Simulation summary

diffusion of the interstitial C along the coincidence interface of Al3Sc(111) with two sheets of graphene, cell matching 3:16, misorientation 30°, strain on graphene 1.8%/1.8% | RPBE+D4 (remark: the same calculation in r2SCAN missed its lab check; an idealized interface) | segregation energy relative to the same defect in bulk Al3Sc (negative = favourable) -0.59 eV
diffusion of the pair of substitutional Si and a vacancy on Al sites along the coincidence interface of Al3Sc(111) with Ta-terminated WC-type TaN(0001), surface cell ratio 1:4, misorientation 0°, ε1 = -1.6% and ε2 = -1.6% in TaN | GGA-PBEsol (remark: the same calculation in r2SCAN missed its lab check; an idealized interface) | segregation energy relative to the same defect in bulk Al3Sc (negative = favourable) -0.02 eV
diffusion of the interstitial F along the Σ5 (310)[001] symmetric tilt grain boundary in L12 Al3Sc | GGA-PBEsol (remark: not checked against measurements) | segregation energy relative to the same defect in bulk Al3Sc (negative = favourable) -1.28 eV